Simulation summary

According to r2SCAN with spin–orbit coupling, B<sub>2</sub>Ir<sub>3</sub>Lu (space group P6/mmm) (remark: The undoped crystal's own electrons and holes change the coefficient by 10 μV/K or more up to 10²¹ per cm³ at 300 K, up to 10²¹ at 600 K and up to 10²¹ at 900 K, and the second set's often at heavier doping and lower temperature too. Those values, of which some even have their sign reversed, hang on the overlap, and on giving electrons and holes the same relaxation time. r2SCAN can close a real gap) has an intrinsic electron or hole concentration at 300 K of 2.4e+21 per cm³, an intrinsic electron or hole concentration at 600 K of 2.5e+21 per cm³ and an intrinsic electron or hole concentration at 900 K of 2.7e+21 per cm³.